First-principles data

| formula | method | remark | result |
|---|---|---|---|
| Mo((CH3)3CN)(N(CH3)2) adsorbed on Si-terminated hexagonal MoSi2(10-11) | rev-vdW-DF2 | this method missed its lab check | formation energy (against Mo(s), CH4(g), NH3(g) and H2(g)) 3.52 eV |
| adsorbed CH2 on Si-terminated NbSi2(10-12) | optB88-vdW//rev-vdW-DF2 | the same calculation in rev-vdW-DF2 missed its lab check | formation energy (against CH4(g) and H2(g)) 0.46 eV |